DFT results

Formula; Symmetry; Theory; Remark; Density of electronic states g(E) within roughly 0.2 eV on either side of the Fermi level [states/eV per atom]
ordered In0.5Ga0.5Sb; P3m1; r2SCAN+rVV10; doubtful; 0.013